CuSbSn (F-43m)
functional: PBEsol
mean atomic volume: 22.5 Å³/atom

LaIr3Zn2 (P6/mmm)
functional: HSE06
density of states N(E) averaged over approximately E_F ± 0.2 eV: 0.445 states/eV per atom

Rb2SrIn (P4/mmm)
functional: HSE06
remark: without LO-TO splitting
top zone-centre optical mode: 70 cm^-1

orthorhombic LaTaO4, biaxial ε_∥ = -3%, (100) plane
functional: r²SCAN+SOC
E(ε) − E(0): 17.88 meV/atom
average of the two in-plane principal stresses (tension taken as positive): -7.225 GPa

B1 CdSe, biaxial ε_∥ = -1.2%, (110) plane
functional: PBEsol
lowest zone-center optical phonon frequency (negative if imaginary): 96.96 cm^-1

ScInN2 (R-3m), biaxial ε_∥ = +2.4%, (0001) plane
functional: r2SCAN
calculated min. direct gap: 2.561 eV

Cs2Pd2CoS4 (Fmmm)
functional: PBEsol
E_f: -0.77 eV per atom

Ti2WNi (P4/mmm)
functional: LDA
mean atomic volume: 14.0 Å³/atom

Sn3TeSe8 (R-3m)
functional: HSE06+D3(BJ)
bulk modulus B_0: 37 GPa

W2Ti4C5Si (P3m1)
functional: PET-OMat-S (machine-learned potential)
remark: without LO-TO splitting
top zone-centre optical mode: 709 cm^-1

TaMo2SiC4 (P3m1)
functional: TM
density of states N(E) averaged over approximately E_F ± 0.2 eV: 0.123 states/eV per atom

LaGa6Al (P4/mmm)
functional: WC
remark: doubtful: the k-mesh, or the interpolation on it, may be too coarse
density of states N(E) averaged over approximately E_F ± 0.2 eV: 0.382 states/eV per atom

Mg3Te2S (Cc), biaxial ε_∥ = -0.75%, (001) plane
functional: LDA
mean atomic volume: 28.2 Å³/atom

Ag2ZnSnS3Te (Cm)
functional: PBEsol
calculated E_g: 0.00 eV

TaPd2 (Immm), (100)-plane biaxial strain: -2.25%, cell clamped out of plane
functional: r2SCAN
remark: without LO-TO splitting
top zone-centre optical mode: 230 cm^-1

HfZrB4 (Pmma), (2+2) SL
functional: PET-MAD-S 1.6 (machine-learned potential)
mean atomic volume: 10.0 Å³/atom

Pt3Au2 (P-3m1), biaxial ε_∥ = +2%, (11-20) plane
functional: LDA
density of states N(E) averaged over approximately E_F ± 0.2 eV: 0.974 states/eV per atom

Pt3Ni2Cu (P4/mmm)
functional: PBEsol
magnetization M: 0.36 μB per atom

BaSeSO6 (R3)
functional: HSE06+D3
length of lattice vector a: 6.392 angstrom
c lattice constant: 17.39 angstrom
calculated density: 2.789 g/cm³
mean NN distance: 1.656 angstrom
d_min(S–first shell): 1.437 angstrom
longest S–neighbour distance in the first coordination sphere: 1.437 angstrom

Ta3Rh (Pm-3n)
functional: PET-OMAD-S (machine-learned potential)
VRH shear modulus G: 102.1 GPa
VRH Young's modulus: 263.5 GPa
c11: 401.0 GPa
c12: 114.3 GPa
c44: 81.12 GPa
Poisson's ratio from the Hill-averaged bulk and shear moduli: 0.291

ScZrRuFe (F-43m), -2.25% biaxial strain in the (001) plane, other dimensions held
functional: r2SCAN
remark: without LO-TO splitting
top zone-centre optical mode: 286 cm^-1

Rb2PbZn2S4 (C2/m)
functional: r2SCAN
calculated density: 4.468 g/cm³
mean NN distance: 2.627 angstrom
length of lattice vector a: 15.83 angstrom
lattice parameter b: 4.047 angstrom
c lattice constant: 7.915 angstrom
lattice parameter β (conventional cell): 110.9 deg

Cu2B2STe3 (C2)
functional: r²SCAN+D3(BJ)
calculated E_g: 1.11 eV

Ca4ZnCuO6 (C2/m)
functional: SevenNet-l3i5 (machine-learned potential)
VRH shear modulus G: 53.39 GPa
VRH Young's modulus: 136.5 GPa
Poisson's ratio from the Hill-averaged bulk and shear moduli: 0.279
polycrystalline longitudinal sound velocity: 6.504 km s⁻¹
v_t (polycrystal): 3.603 km s⁻¹
θ_D from the mean sound velocity: 508.7 K

MgSn2Se3 (P-3m1)
functional: LDA
remark: doubtful: it includes the strain energy of another functional's geometry
E_f: -0.66 eV per atom

Au8SnSi (P-42m)
functional: WC
density of states N(E) averaged over approximately E_F ± 0.4 eV: 0.178 states/eV per atom
highest Γ-point phonon frequency of the simulation cell: 340.7 cm^-1

AgGaSnSe4 (I-4)
functional: r²SCAN+D3(BJ)
E_f: -0.48 eV per atom

AgCuAsO4 (I-4)
functional: r²SCAN+D3(BJ)
E_f: -0.91 eV per atom

Hf2Ti3ZrN6 (P-3m1)
functional: PET-MAD-S 1.6 (machine-learned potential)
bulk modulus B_0: 231 GPa

In2AsP (Cm)
functional: HSE06
mean atomic volume: 27.0 Å³/atom

LaCoSi2 (Cmcm)
functional: r2SCAN
magnetization M: 0.18 μB per atom

orthorhombic PtSi (Pnma), +3% biaxial strain in the (100) plane, other dimensions held
functional: PBEsol
remark: without LO-TO splitting
top zone-centre optical mode: 381 cm^-1